Calculated properties

1. *SiF₄ → *SiF₃ + *F on NiSi₂(111) (Si-terminated): harmonic transition-state theory on optB88-vdW//rev-vdW-DF2 (remark: the same calculation in rev-vdW-DF2 missed its lab check on barriers) log10 of the forward rate coefficient in s⁻¹ at 200 °C 1.9, log10 of the forward rate coefficient in s⁻¹ at 300 °C 3.6, log10 of the forward rate coefficient in s⁻¹ at 400 °C 4.8, lg(k_rev/s⁻¹) at 300 °C, site-normalised, unit coverages -1.2, reactive sticking coefficient at 300 °C (log10) -9.1
2. Si vacancy with added 2 H near the interface of SiO2 on the polar faces of 4H-SiC, 3.2 Å inside 4H-SiC from interface 1, SiO₂/4H-SiC on the (0001) Si face: TASK (remark: one site in one model; shallow levels aren't counted; a broken-symmetry spin state) q(E_F = E_VBM), 4H-SiC 0.00 e, most stable charge state when E_F lies at the CBM of 4H-SiC -2 e
3. a-SiO₂ with OH:Si = 1:6 (Si₃₆O₇₅H₆ cell), reaction Si-O + HF → Si-F + H-O of one molecule with one Si-O bond, one representative site, d(Si–O) = 1.61 Å, ∠Si–O–Si = 156°, attacked Si bound to 4 O, leaving O to 2 Si: r2SCAN+rVV10 (remark: the glass is a bond-switching model; rough, as the saddle's unstable mode wasn't resolved; the attacked bond doesn't fully break) zero-point energy correction to the transition-state energy relative to the free gas and the empty glass 0.05 eV
4. methyl-terminated amorphous SiO₂ with residual OH (2.8 Si-CH₃ and 1.4 OH per nm²), a model of SiOCH, reaction [CH3O3S]* + Ru(tmm)(CO)3 → [CH3O3S]Ru(tmm)(CO)2* + CO (Ru(tmm)(CO)3 = tricarbonyl(trimethylenemethane)ruthenium) at a full inhibitor layer of methanesulfonic acid (bound by MeSO3H + OH* → CH3SO3* + H2O; 0.7 per nm²), 1.45 nm² supercell: HSE06-D3(BJ)//r2SCAN+rVV10 (remark: not checked against measurements; an unconfirmed saddle; one patch of a glass that a learned potential made; the slab may have a lower form) transition-state energy relative to the separated reactants 1.39 eV, E_TS − E_IS, with the adsorbed state as initial state (IS) 1.96 eV
5. InGaZnO₄ (space group P2/m), Nᵢ, Ga and Zn ordered in rows, charge +1, spin 1, about Cs symmetry, nucleus: O with 1 Ga at 1.93 Å and 3 In at 2.19 to 2.23 Å, 2.66 Å from the atom with the most spin: PBEsol on HSE06 geometries (remark: this charge is never the stable one) isotropic ¹⁷O hyperfine constant A_iso -6.54 MHz, anisotropic part b of the ¹⁷O hyperfine interaction (A∥ = a_iso + 2b) 1.97 MHz, ¹⁷O quadrupole coupling constant 1.04 MHz, atomic spin population (Voronoi partitioning) 0.047 electrons
6. deposition of solid Ir from gaseous IrF₆ and CH₃CH₂OH by IrF₆ + 3 CH₃CH₂OH → Ir + 3 CH₃CHO + 6 HF, with all other species gaseous: ωB97M-V with measured sublimation enthalpies (remark: this method missed its lab check) heat of reaction at 298 K (ΔH) -5.21 eV
7. hydroxylated wurtzite ZnO(10-10), with 3.0 terminal OH, 3.0 bridging OH and 3.0 H2O per nm², band of the scissor of OH2 bonded to Zn (4 modes per cell), 1.3 nm² cell: GGA-PBEsol (remark: such values missed their lab check in r2SCAN+rVV10) intensity-weighted mean harmonic frequency 1630 cm⁻¹
8. clean AlN(0001)-2×2 with Al adatoms, reaction NH3(g) → NH2* + H* (dissociative adsorption; NH2 goes to the Al rest atom and H to the Al adatom) at an adatom and the nearest rest atom (bare Al and bare Al), 1.00 nm² cell: transition-state theory on HSE06-D3(BJ)//r2SCAN+rVV10 (remark: r2SCAN+rVV10 missed its lab check on barriers) decadic logarithm of the unimolecular rate constant (s⁻¹) for reaction of the adsorbed complex at 1100 °C 9.6, decadic logarithm of the unimolecular rate constant (s⁻¹) for reaction of the adsorbed complex at 1350 °C 10.1, decadic logarithm of the unimolecular rate constant (s⁻¹) for reaction of the adsorbed complex at 1600 °C 10.5